When TiNbCuRuAl4 in No. 25 (1 + 1 superlattice) is calculated with DFT-PBEsol, the heat of formation is -0.30 eV atom⁻¹.
When ZrWSn2Se4S4 in No. 3 (2 + 2 superlattice) is calculated with DFT (LDA), the heat of formation is -0.65 eV atom⁻¹.
We ran MS2 on a nanosheet of Bi2SeTe2 (two layers, parallel, Te over Te) (remark: doubtful) and found that its E_vac − E_VBM is 5.81 eV.
When TaNbN2 in No. 187 is calculated with DFT (LDA), the average DOS within approximately ±0.4 eV of the Fermi level is 0.102 states/eV per atom.
When a sheet of PbHgTe2 (two layers, parallel, Te over Hg) is calculated with r²SCAN+rVV10 (remark: doubtful), the E_vac − E_VBM is 5.38 eV.
We ran TPSS on ZrTiGe2 in No. 51 and found that its average DOS within approximately ±0.4 eV of the Fermi level is 0.531 states/eV per atom.
We ran optB88-vdW on Ru2ZnSn in P4/mmm and found that its volume is 15.7 Å^3/atom.
We ran rev-vdW-DF2 on a nanosheet of MoSe2 (two layers, parallel, Se over Se) and found that its EA is 4.13 eV.
We ran MACE-MPA-0+D3(BJ) (machine-learned potential) on a nanosheet of Ga2SeS and found that its heat of formation is -0.60 eV atom⁻¹.
We ran DFT-PBE on LaSiGe in I-4m2 (1 + 1 superlattice) and found that its heat of formation is -0.67 eV atom⁻¹.
When Cu2InGaO4 in P-3m1 (1 + 1 superlattice) is calculated with DFT-PBE, the volumetric mass density is 6.064 g/cm3, the avg. NN distance rNN is 1.927 Å, the unit-cell edge length a is 3.190 Å, the cell parameter along the c axis is 11.68 Å, the mean separation ⟨d⟩ between indium and its 6 closest neighbors is 2.172 Å and the mean separation ⟨d⟩ between gallium and its 6 closest neighbors is 2.078 Å.
When MnCdAsI in No. 156 is calculated with DFT-PBEsol, the average DOS within approximately ±0.4 eV of the Fermi level is 0.430 states/eV per atom, the spin polarization near the Fermi level is -19.15 % and the highest spin moment of any atom is 4.131 μ_B.
We ran DFT-PBE on AlGaN2 in No. 156 (4 + 4 superlattice) and found that its volume is 11.2 Å^3/atom.
We ran mBJ on InGaSb2 in No. 156 and found that its theoretical E_gap is 0.00 eV. Measurements on Ga0.5In0.5Sb (alloy, F-43m) find a band gap of 0.43 eV.
We ran DFT-PBE on PtPdSi2 in No. 11 and found that its average DOS within approximately ±0.4 eV of the Fermi level is 0.261 states/eV per atom.
We ran MACE-MPA-0 (machine-learned potential) on HfZrTi2O8 in No. 3 (1 + 1 superlattice) and found that its volume is 11.6 Å^3/atom.
When a nanosheet of BiInSeTe2 (two layers, parallel, Te over In) is calculated with PBEsol+D3 (remark: doubtful), the EA is 5.28 eV.
We ran r²SCAN+D3(BJ) on HfSnCl8 in No. 3 (1 + 1 superlattice) and found that its heat of formation is -1.65 eV atom⁻¹.
We ran SCAN on a nanosheet of CdCl2 (two layers, parallel, Cl over a deeper Cl) and found that its EA is 4.06 eV.
We ran HSE06@PBE on LaYO3 in No. 164 (2 + 2 superlattice) and found that its theoretical E_gap is 5.76 eV.
We ran optB86b-vdW on a nanosheet of InTe (two layers, parallel, Te over a hollow) (remark: doubtful: it includes the strain energy of another functional's geometry) and found that its interlayer binding energy Eb of the two sheets is 0.284 J/m².
We ran rev-vdW-DF2 on a nanosheet of Ge2Sb2S5 (two layers, parallel, S over a deeper S) and found that its EA is 5.10 eV.
We ran PBE+D3(BJ) on a nanosheet of ZnIn2S4 and found that its theoretical E_gap is 0.00 eV.
We ran DFT (LDA) on ZnSnO2 in No. 99 (1 + 1 superlattice) and found that its volume is 15.6 Å^3/atom.
When TiCrCoNiSb2 in No. 160 (1 + 1 superlattice) is calculated with DFT (r2SCAN), the average DOS within approximately ±0.4 eV of the Fermi level is 0.403 states/eV per atom, the spin polarization near the Fermi level is 89.22 % and the highest spin moment of any atom is 3.360 μ_B.
We ran PBE+D3(BJ) on SnGeS2Se2 in No. 156 (2 + 2 superlattice) and found that its volume is 22.4 Å^3/atom.
We ran DFT-PBEsol on NaAgCl2 in No. 129 (2 + 2 superlattice) and found that its volume is 20.9 Å^3/atom.
When TaCo2Al in No. 123 is calculated with DFT (r2SCAN), the average DOS within approximately ±0.4 eV of the Fermi level is 0.708 states/eV per atom.
We ran PBE+D3(BJ) on a nanosheet of HfSe2 and found that its EA is 5.47 eV.
When PdPtCd4Zn2 in No. 25 (2 + 2 superlattice) is calculated with PET-MAD-S 1.6 (machine-learned potential), the volume is 17.3 Å^3/atom.
We ran DFT (LDA) on CdHgZn2Te4 in No. 156 (1 + 1 superlattice) and found that its heat of formation is -0.31 eV atom⁻¹.
When CuInI4 in No. 156 is calculated with PBE+D3(BJ), the average DOS within approximately ±0.4 eV of the Fermi level is 0.784 states/eV per atom.